DFT results

r2SCAN+rVV10 predicts that antipolar orthorhombic (Pbca) ZrO2 with Ba on 9.38% of the cation sites and compensating vacancies on 4.69% of the O sites (stress-free, one quasi-random Zr29Ba3O61 cell) (remark: not checked against measurements) has a pseudocubic short-axis length of 5.069 angstrom, a median of the three pseudocubic lattice parameters of 5.197 angstrom and a longest cell edge in the pseudocubic setting of 5.296 angstrom.
LDA predicts that antipolar Pbca-HfO$_2$ with 12.5% of the host cations replaced by scandium and 12.5% by tantalum (zero external stress, random alloy modelled by one Hf$_{24}$Sc$_4$Ta$_4$O$_{64}$ SQS) (remark: not checked against measurements) has a pseudocubic short-axis length of 4.924 angstrom, a median of the three pseudocubic lattice parameters of 4.983 angstrom and a longest cell edge in the pseudocubic setting of 5.154 angstrom.